Calculated properties

According to MEAM (force field), hexagonal Co₇Pd (space group P-6m2, hexagonal) has a polycrystalline shear modulus in the Voigt-Reuss-Hill approximation of 100.4 GPa, a polycrystalline Young's modulus (Hill) of 264.5 GPa, a second-order elastic constant C11 of 421.4 GPa, a second-order elastic constant C12 of 175.8 GPa, a second-order elastic constant C13 of 156.2 GPa and a second-order elastic constant C33 of 363.0 GPa.

At the HSE06 level, monoclinic NaLiLuSbS₄ (space group P2/m, monoclinic) shows an avg. NN distance at the Lu site (6 neighbors) of 2.685 angstrom.

At the r2SCAN level, orthorhombic HgMg₄S₃Se₂ (space group Imm2, orthorhombic) shows a mean atomic volume of 25 A^3/atom.

According to HSE06, tetragonal ordered BaMg₀.₇₅Cd₀.₂₅ (space group P4/mmm, tetragonal) has a calculated Eg of 0.0 eV.

At the optPBE-vdW level, VPt7 (space group Fm-3m) (at 8 GPa) shows a D(E) averaged from about 0.2 eV below to about 0.2 eV above EF of 1.459 states/eV per atom, a spin polarization near the Fermi level of 27.79 % and a largest single-site spin moment (m_max) of 1.405 Bohr magnetons.

According to rVV10, monoclinic C₁₃H₁₀N₄O₅ (space group C2, monoclinic) (remark: doubtful: the k-points may have missed a band edge, or a crossing of bands) has an electron band mass of 3.79 m₀.

According to rVV10, TaHf2S2Se4 (space group Cm) has a mean atomic volume of 24 A^3/atom.

At the r2SCAN level, orthorhombic BaSi₂ (+1.5% (010) biaxial strain, out-of-plane dimension fixed) shows an average nearest-neighbor distance ⟨dNN⟩ of 2.744 angstrom, a shortest Si–X distance (X in the first shell) of 2.392 angstrom and a maximum distance from Si to its first-shell neighbors of 2.415 angstrom.